Computed values

| Formula | Space group | Case | Method | Remark | Result | experimental value |
|---|---|---|---|---|---|---|
| SrSi2 | P-3m1 | - | mBEEF | - | density of states within about 0.4 eV of the Fermi level 0.148 states/eV per atom | - |
| ZnSnPSb | Cc | (010)-oriented surface, 12.7 Å film | DFT (PBEsol) | - | surface energy 0.61 J/m2 | - |
| Sc2MoSi2 | P4/mbm | (100)-oriented surface, 13.3 Å film | MS1 | doubtful: it includes the strain energy of another functional's geometry | surface energy 2.28 J/m2 | - |
| Ni3Si | I4/mmm | (100)-oriented surface, 8.7 Å film | DFT (r2SCAN) | - | calculated band gap 0.00 eV | bulk Ni3Si (Pm-3m): band gap 0 eV (metallic, no gap) |
| Mn2Au3Al | P4mm | - | DFT (PBEsol) | - | formation energy -0.09 eV/atom | - |
| Hf3Si | - | slab model of the (100) surface, about 11 Å thick | hybrid DFT (HSE06) | - | density of states within about 0.2 eV of the Fermi level 0.547 states/eV per atom | - |
| CaRhZn | Pnma | (010)-oriented surface, 6.6 Å film | DFT (PBEsol) | - | work function 3.37 eV | - |
| Cu2FeSiS4 | Pmn21 | - | BEEF-vdW | - | calculated gap between filled and empty levels 0.189 eV | - |
| ZrNi4P2 | P42/mnm | neutral antisite Ni on the P sublattice, 28-atom cell | DFT (r2SCAN) | - | density of states within about 0.4 eV of the Fermi level 0.758 states/eV per atom | - |
| AgBi2O3F | P21/m | Pb replacing Ag, 1 in 4 | MACE-MPA-0 (machine-learned potential) | - | substitution energy -0.64 eV | - |
| ScNiSn | Pnma | (100) surface, 6.6 Å film | GAM | - | work function 3.86 eV | - |
| KMnCl3 | I4/mcm | O replacing Cl (2-fold site), 1 in 24 | hybrid DFT (HSE06) | - | calculated widest gap near the Fermi level 2.561 eV; calculated gap between filled and empty levels 2.561 eV; net spin moment of the cell 1 μB; largest spin moment on one atom 4.589 μB | - |
| Sc7NiCl12 | R-3 | Ca substituting for Sc (next to 6 Cl), 1 in 14 | DFT (PBEsol) | - | net spin moment of the cell 1 μB; largest spin moment on one atom 0.409 μB | - |
| Ti3Ta2NbRu6 | P4mm | neutral Ta vacancy (next to 8 Ru, 4 Ta and 2 Ti), 24-atom cell, from the pure elements | hybrid DFT (HSE06) | doubtful: it includes the strain energy of another functional's geometry | formation energy 1.16 eV | - |
| Ca2Nb2O7 | C2/m | - | vdW-DF3-opt1 | - | mean electron effective mass 2.20 m_e | - |
| TiPd2Au4 | C2/m | (100)-oriented surface, 13.5 Å film | BLYP | - | work function 4.41 eV | - |